Simulation summary

Q: What does BEEF-vdW on rev-vdW-DF2 geometries give for an ordered monolayer of the sulfonic acid C12H26O3S (R-SO3H → RSO3* + H*, R = dodecyl, H* on a surface anion) on bare (110) surface of RuO2 (2.55 molecules/nm², 1 per cell) (remark: this kind of calculation missed its lab check; r2SCAN+rVV10's magnetism here may be an artefact; such changes were mostly too negative; without spin, though the layer may be magnetic)?
A: The change in work function after coating (Δφ) is -0.98 eV.

Task: estimate the r²SCAN-D4/SMD//B3LYP-D4 with 12 explicit outer waters result for the aqueous equilibrium [Ge(OH)5]⁻ + C2H4O3 ⇌ [Ge(C2H2O3)(OH)3]⁻ + 2 H2O (ligand, in any protonation state: glycolate) (remark: not checked against measurements, and ωB97M-V/SMD's mean absolute error on binding constants is 2.5 log units).
Answer: logarithmic equilibrium constant log K at 25 °C 9.5

Q: What does rev-vdW-DF2 give for the reaction Ti(N(CH3)2)2(NH2)Cl* + H* → Ti(N(CH3)2)2(NH2)* + HCl* on N/Ti-terminated TiN(100) (remark: this method missed its lab check; the saddle is only one stage's, and another may be higher; freeing the products takes more than this barrier; DFT didn't follow the whole path; a reactant or product has no intact minimum)?
A: The reaction barrier referenced to the separately adsorbed reactants is 2.37 eV.

Q: What does LAK with a full core hole on r²SCAN geometries give for an O atom (neighbours Ga at 1.80 Å (which has 4 O), Zn at 1.88 Å (4 O), Zn at 2.03 Å (4 O)) in amorphous oxide of Ga and Zn in the atomic ratio 1:1 (defect-free, melt-quenched sample 2, broadened by 1 eV, energy scale aligned to the experimental peak of ZnO) (remark: such values missed their lab check; a learned potential made the glass)?
A: The O K-edge XANES onset energy at σ = 0.25 Mb is 532.03 eV, the O K-edge XAS centroid (528–548 eV) is 538.57 eV, the X-ray absorption peak energy Ep (O K edge, 1st of 3 peaks) is 533.6 eV, the O K-edge NEXAFS peak energy (2nd peak out of 3) is 537.2 eV and the position of the 3rd of 3 oxygen K-edge X-ray absorption peaks is 544.9 eV.

Q: What does HSE06 give for O at an interstitial site in amorphous In-Zn oxide (In:Zn = 1:2 at. ratio) (at a site where it rests at charge 0 as a peroxide ion, with O bonded to Zn at 1.97 Å, Zn at 2.08 Å, and O bonded to In at 2.13 Å, In at 2.23 Å, Zn at 2.42 Å) (remark: a learned potential made the glass; not checked against measurements, and a related check on crystals missed; a single hole may be bound too weakly; one site in one model; includes a lasting rearrangement of the glass)?
A: The E_CBM - E(1-/2-) is 0.93 eV and the E(1-/2-) - E_VBM is 1.13 eV.

Q: What does rev-vdW-DF2 give for a bilayer of GaSe-type GaInS2 (S-In-Ga-S from the bottom) on ZrS2 sliding from AbC AccA to AbC BaaB stacking (site order bottom to top, uppercase = anion, coherently strained layers) (remark: not checked against measurements)?
A: The unit-cell parameter is 3.695 angstrom, the electrostatic potential step change (top − bottom, in vacuum) is -39.6 mV, the 2D ferroelectric polarization (half the magnitude of the out-of-plane dipole change per area on switching) is 0.175 pC/m and the peak shear stress between the layers when sliding away from AbC AccA stacking is 348 MPa.

Q: What does transition-state theory on RPBE with PBEsol's prefactor give for Pd/Rh(110) (single adatom) (remark: the same calculation in r2SCAN+rVV10 missed its lab check on barriers; the prefactor is assumed, and may be tenfold off)?
A: The kex per path, adatom ↔ surface atom (T = 25 °C) is 8.5e-05 s⁻¹, the kex per path, adatom ↔ surface atom (T = 100 °C) is 0.16 s⁻¹, the kex per path, adatom ↔ surface atom (T = 250 °C) is 910 s⁻¹ and the kex per path, adatom ↔ surface atom (T = 400 °C) is 110000 s⁻¹.

Task: estimate the DD-PBE0 on HSE06 geometries result for Ca on Ga's site next to a vacancy of N in wurtzite GaN (space group P63mc) (charge +1, spin 1/2, about Cs symmetry, nucleus: Ga with 3 N at 1.88 to 1.90 Å, with the most spin, mean of 2 alike).
Answer: CQ(⁶⁹Ga) 77.3 MHz and net unpaired spin inside the atomic Voronoi polyhedron 0.183 electrons

Task: estimate the RPBE//rev-vdW-DF2 result for cleavage of hydrogen from surface-bound CH4, with CH3 and H both staying adsorbed, on Ni2Al3(10-11) terminated by aluminum (remark: not checked against measurements).
Answer: reaction energy at infinite separation of the adsorbed species -0.30 eV

Task: estimate the r²SCAN+rVV10 result for the reaction H2O → OH* + H* (dissociative adsorption) on bare β-Si3N4(0001) (1.50 nm² cell) (remark: not checked against measurements).
Answer: ΔE from isolated reactants to the product in its lowest-energy configuration found -4.17 eV

Task: estimate the r²SCAN+rVV10 result for the reaction O-H* + O-Ti(OEt)3* → (O)2Ti(OEt)2* + EtOH (later ligand exchange; following O-H* + Ti(OEt)4 → O-Ti(OEt)3* + EtOH; the grafted Ti is bonded to one O of the surface) on OH-functionalized amorphous SiO2 (4.1 groups/nm²) (computational cell spanning 1.45 nm^2) (remark: one patch of a glass that a learned potential made; charges from the smooth valence density).
Answer: net charge on the reacting H atom from Bader analysis of the transition state 0.65 e and net charge on the reacting Ti atom from Bader analysis of the transition state 2.28 e

Q: What does r²SCAN with HSE06 band edges give for Re on Hf's site in HfSiO4 (space group I41/amd) (in the growth that favours it most, with chemical potentials relative to the elements of 0 eV for Re and -6.71 eV for Hf) (remark: not checked against measurements)?
A: The E_form at the VBM (q = +3) is -3.27 eV, the E_form at the VBM (q = +2) is -2.28 eV, the E_form at the VBM (q = +1) is -0.19 eV, the E_form at the VBM (q = 0) is 2.95 eV, the E_form at the VBM (q = -1) is 7.53 eV and the E_form at the VBM (q = -2) is 13.57 eV.

Q: What does rev-vdW-DF2//r²SCAN+rVV10 give for the reaction Ni(CO)4 → Ni(CO)3* + CO (neutral ligand's displacement) on hydroxylated monoclinic HfO2(-111), with 2.3 terminal OH and 2.3 bridging OH per nm² (1.31 nm² cell) (remark: not checked against measurements)?
A: The barrier height referenced to the adsorbed state is 1.02 eV, the ETS relative to separated reactants is 0.48 eV, the backward barrier from the adsorbed products is 0.50 eV and the overall kinetic barrier for reaction and desorption (largest cumulative climb between any state and a later one) is 1.03 eV.

Task: estimate the r²SCAN+rVV10//rev-vdW-DF2 result for BF2/Ir(100) (remark: the same calculation in rev-vdW-DF2 missed its lab check).
Answer: formation energy referenced to gas-phase HF, BH3 and H2 -4.14 eV

Q: What does LAK with a full core hole on r²SCAN geometries give for an O atom (neighbours Ga at 1.82 Å (which has 4 O), Ga at 1.86 Å (4 O), Zn at 1.98 Å (4 O)) in non-crystalline In–Ga–Zn oxide with [In]:[Ga]:[Zn] = 1:1:2 (defect-free, melt-quenched sample 8, broadened by 1 eV, energy scale aligned to the experimental peak of ZnO) (remark: not checked against measurements; a learned potential made the glass)?
A: The O K-edge peak absorption cross section (single peak) is 1.23 Mb.

Q: What does CCSD(T)//ωB97X-D3(BJ) give for the gas-phase oxidative addition Rh(CH2CHCH2)(CO)2 + SiH4 → RhH(CH2CHCH2)(SiH3)(CO)2 (remark: the same calculation in ωB97M-V missed its lab check on activation energies; a lower saddle may exist; part of the path wasn't followed, so the barrier may be higher; its basis overbinds saddles with such heavy atoms, so the barrier is probably too low)?
A: The activation enthalpy ΔH‡ at 298 K relative to separated reactants (singlet pathway) is 4.5 kJ mol⁻¹.